DFT results

LaScBi2O6 (R3) was studied in SevenNet-0+D3(BJ) (machine-learned potential), where its lowest zone-center optical phonon frequency (negative if imaginary) equals 77.68 1/cm.